Calculated properties

GGA-PBEsol gives In2SbAsS6 in Pmn21 a bulk modulus B0 of 26 GPa.
PET-OMat-S (machine-learned potential) predicts that CrHfAs2 in P-3m1 has a bulk modulus B0 of 103 GPa.
GGA-PBEsol predicts that Al₂InP₂As in Imm2 has a bulk modulus B0 of 75 GPa.
GGA-PBEsol gives InYSbAsO₈ in I4̄m2 a bulk modulus B0 of 140 GPa.
GGA-PBEsol predicts that SrSc2TiO6 in P-3m1 has a bulk modulus B0 of 150 GPa.
MACE-MPA-0 (machine-learned potential) predicts that the titanium zirconium molybdenum silicide TiZrMo₂Si₂ in I4mm has a bulk modulus B0 of 204 GPa.
PET-MAD-S 1.6 (machine-learned potential) gives Sr₆SeTe₃S₂ in C2 a bulk modulus B0 of 41 GPa.
HSE06 hybrid DFT predicts that PdAuIn in Imma has a bulk modulus B0 of 99 GPa.
r2SCAN meta-GGA gives LaInO3 in P21/m a bulk modulus B0 of 91 GPa.
HSE06 hybrid DFT predicts that the Mg-Sc-Rh compound Mg₃Sc₂Rh in P4/mmm has a bulk modulus B0 of 53 GPa.
PET-OMAD-S (machine-learned potential) predicts that Al₂Hf₄Si₃Ge in Cm has a bulk modulus B0 of 130 GPa.
HSE03 gives the Cr-Mn-Ga compound Cr₃MnGa₂ in P4mm a bulk modulus B0 of 214 GPa.